Simulation summary

1. Nb2Pd (space group Fmmm): r2SCAN (remark: metallic, and in good metals electrons carry most of the heat) Pugh's ratio B/G 2.90, longitudinal elastic wave velocity (v_l) 5.41 km/s, speed of sound (transverse waves) 2.63 km/s, average acoustic velocity 2.96 km/s, T_D 344 K, amorphous limit of the lattice thermal conductivity 0.91 W/(m·K)